DFT results

We ran anisotropic Eliashberg theory in r²SCAN on Ti<sub>3</sub>GeN (Cmcm) and found that its anisotropic Migdal–Eliashberg critical temperature T<sub>c</sub> (r²SCAN, SOC-corrected where applicable) is 0.1 K.
We ran r²SCAN+rVV10 on Bi2SnTe4 (R-3m) and found that its formation enthalpy is -0.28 eV per atom. When it is measured, the formation enthalpy is -170.5 kJ/mol (298 K, EMF).